Calculated properties

## aluminum oxide, knocked-on oxygen atom, corundum structure, bonded to 4 Al, 190-atom cell at 0 K, kicked along [0.96 -1 0.04 0.74], 29° from pointing at a bonded neighbour, on a line that passes 0.8 Å from the O atom 2.6 Å ahead, one trajectory after a recoil of 46.9 eV
r2SCAN meta-GGA results
remark: not checked against measurements
energy stored in the relaxed damage: 11.25 eV

## aluminum nitride in P63mc, knocked-on aluminum atom, wurtzite structure, bonded to 4 N, 192-atom cell at 0 K, kicked about 3° off the line of one of its bonds, away from that neighbour, 67° from pointing at a bonded neighbour, 72° from the c axis, on a line that passes 1.3 Å from the Al atom 4.2 Å ahead
r2SCAN molecular dynamics results
remark: not checked against measurements
energy stored in the relaxed damage (after a recoil of 29.7 eV): 11.58 eV

## silicon nitride, knocked-on silicon atom, β-Si3N4 structure, bonded to 4 N, 182-atom cell at 0 K, kicked along [0.23 0.03 -0.26 1], 60° from pointing at a bonded neighbour, on a line that passes 1.2 Å from the N atom 3.4 Å ahead
r2SCAN molecular dynamics results
remark: not checked against measurements; run without spin, though a magnetic state lies lower
energy stored in the relaxed damage (after a recoil of 35.7 eV): 14.77 eV